wurtzite GaN (space group P63mc, hexagonal), In_{Ga}–V_{Ga}, total spin moment of 1 μB in the -2 charge state and 0 μB in the -3 charge state by DD-r²SCAN (remark: such values missed their lab check) → PL band width W(0 K) for hole capture by the -3 state 0.37 eV
Si-I, Ge_{Si}–Pt_{Si}, total spin moment of 1 μB in the +1 charge state and 0 μB in the 0 charge state by HSE06 (remark: the spin is unsure; the pair isn't bound at some charges; such values missed their lab check) → PL band width W(0 K) for hole capture by the 0 state 0.10 eV
4H-CSi, Mg_{Si}–V_{Si}, Si_k–Si_k site pair, M(q = 0) = 0 μ_B, M(q = -1) = 1 μ_B, with the q = -1 state metastable by r2SCAN (remark: the same atoms are lower as another defect; the spin is unsure; may be a broken-symmetry spin state; such values missed their lab check) → emission FWHM at 0 K for electron capture in charge state 0 0.34 eV, PL band width W(0 K) for hole capture by the -1 state 0.38 eV
GaInO4Zn (space group P2/m, monoclinic), N_{O}–Zn_{Ga}, with an ordered cation distribution, O site with local environment 2 Ga + 2 Zn, mean neighbour distance 1.99 Å, net spin moment 2 μB when the charge is +2 and 1 μB when it is +1, in a metastable geometry when it is +2 by DD-r²SCAN (remark: one charge is never the lowest (negative U); such values missed their lab check) → emission FWHM at 0 K for electron capture in charge state +2 0.49 eV
β-Ga2O3 (space group C2/m), interstitial O, net spin 0 μB at charge 0 and 1 μB at charge -1, in a metastable form at charge 0 by DD-r²SCAN (remark: a lower electronic state was found; one charge is never the lowest (negative U); one vibration describes it poorly; the host also self-traps holes; such values missed their lab check) → PL band width W(0 K) for hole capture by the -1 state 0.48 eV
beta-N4Si3, Al_{Si}–C_{Si}, total spin moment of 1 μB in the -2 charge state and 0 μB in the -3 charge state by HSE06 (remark: the pair isn't bound at some charges; such values missed their lab check) → PL band width W(0 K) for hole capture by the -3 state 0.82 eV
gallium arsenide, Tc on the Ga site, spin magnetic moments of 1 and 0 μB in charge states +1 and 0, respectively by HSE06 (remark: such values missed their lab check) → emission FWHM at 0 K for electron capture in charge state +1 0.10 eV
sapphire (Al2O3), Te_{O}, total spin moment of 0 μB in the +2 charge state and 1 μB in the +1 charge state by DD-r²SCAN (remark: such values missed their lab check) → emission FWHM at 0 K for electron capture in charge state +2 0.78 eV, PL band width W(0 K) for hole capture by the +1 state 0.70 eV
baddeleyite-type HfO2, W_{Hf}–V_{O}, O site with Hf coordination number 4 and average bond distance 2.20 Å, supercell moment 1 μB for charge +1, 2 μB for charge 0 by HISS (remark: such values missed their lab check) → emission FWHM at 0 K for electron capture in charge state +1 0.50 eV
A-La2O3, Ti_{La}, spin magnetic moments of 1 and 0 μB in charge states 0 and -1, respectively, metastable in charge state -1 by HISS (remark: a lower electronic state was found; the host also self-traps holes; such values missed their lab check) → PL band width W(0 K) for hole capture by the -1 state 0.51 eV
wurtzite AlN (space group P63mc), Mg on Al's site, net spin 1 μB at charge 0 and 0 μB at charge -1 by DD-r²SCAN (remark: such values missed their lab check) → emission FWHM at 0 K for electron capture in charge state 0 0.62 eV
HfZrO4 (space group Pc), N on O's site, on the O site with 2 Hf + 1 Zr neighbours at a mean 2.11 Å, net spin 1 μB at charge +2 and 0 μB at charge +1, in a metastable form at charge +1 by DD-r²SCAN (remark: the host also self-traps holes; such values missed their lab check) → PL band width W(0 K) for hole capture by the +1 state 0.56 eV